Calculated properties

Calculations on Sn₄AgAu (P4/mmm, No. 123) with PET-OMat-S (machine-learned potential) yield an energy difference ΔE with respect to the Imma phase of -0.260 meV per atom.

With DFT-LDA, we obtain for VRe (R-3m) (remark: doubtful: it includes the strain energy of another functional's geometry) an energy difference ΔE with respect to the Imma phase of 370.2 meV per atom.